Computed values

formula	case	functional	remark	result
cyclopentadienyl (Cp) adlayer on Ru(10-11)	simulation cell of 1.59 nm² in the surface plane	optB88-vdW//rev-vdW-DF2	not checked against measurements; a forced packing, past saturation	mean reaction energy per adsorbate for forming the adlayer from CH4(g) and H2(g), at 4.4 nm⁻² 4.63 eV
Mo3Si(110)-Si surface carrying an atomic Br adlayer	simulation cell of 1.35 nm² in the surface plane	optB88-vdW//rev-vdW-DF2	not checked against measurements; at best metastable in rev-vdW-DF2	average formation energy per adsorbate at a coverage of 11.8 nm⁻², relative to gas-phase Br2 -0.86 eV